Simulation summary

compound; case; theory; remark; activation energy of diffusion [eV]
one bromine atom introduced into the amorphous TaN structure; in one cell, at the highest saddle of the easiest endless path, with nearby atoms Ta 2.48, N 2.55, Ta 2.56, Ta 2.68, Ta 2.77, Ta 2.79, Ta 2.79, Ta 3.07 Å away, without zero-point energy; PBEsol on rescaled r2SCAN geometries; "not checked against measurements; a cell of the glass isn't fully settled; the settled glass's own saddles weren't calculated, which makes the barrier unsure; a most stable site has a host atom moved to another place, and a lower one may have been missed; for H in metallic glasses such barriers are mostly above the measured ones; a learned potential made the glass"; 3.88
one carbon atom introduced into the amorphous Ta50C25N25 structure; averaged over supercells, no ZPE correction; r²SCAN; "not checked against measurements; a most stable site has a host atom moved to another place, and a lower one may have been missed; one hop may have a higher saddle; exchange with the host's own atoms wasn't searched, and may be easier; for H in metallic glasses such barriers are mostly above the measured ones; a learned potential made the glass"; 3.34
one argon atom introduced into the amorphous Ru50Ta50 structure; in one cell, at the highest saddle of the easiest endless path, with nearby atoms Ta 2.51, Ta 2.60, Ru 2.66, Ta 2.80, Ru 2.93, Ta 3.19 Å away, without zero-point energy; r²SCAN; "not checked against measurements; a site's energy may be too low, if the glass itself settled; a most stable site has a host atom moved to another place, and a lower one may have been missed; for H in metallic glasses such barriers are mostly above the measured ones; a learned potential made the glass"; 3.02
one oxygen atom introduced into the amorphous Zr41Si11N48 structure; averaged over supercells, no ZPE correction; r²SCAN; "not checked against measurements; a most stable site has a host atom moved to another place, and a lower one may have been missed; the glass itself settled at a site, which makes this unsure; leaves out a cell with no converged saddle; for H in metallic glasses such barriers are mostly above the measured ones; a learned potential made the glass"; 2.62